Formula & System & Functional & Remark & Energy change on reactant adsorption (adsorbed minus separated) [eV] & E(separated products) − E(separated reactants) [eV] & E(separated products) − E(separated reactants) at the best site found [eV] & Relative energy of the adsorbed product state before desorption (separated reactants = 0) [eV] & Energy change on desorption of the product molecule (adsorbed → gas) [eV] \\
\hline
low-cristobalite SiO2(101) carrying 4.9 single (Q³) SiOH groups per 100 Å² & reaction O-AlEt2* + N2O → O-AlEt(OEt)* + N2 (oxidant's insertion; following O-H* + AlEt3 → O-AlEt2* + C2H6; the grafted Al is bonded to one O and one OH of the surface), 1.63 nm² supercell & r2SCAN+rVV10 & not checked against measurements & -0.28 & -3.88 & -3.97 & -4.02 & 0.15 \\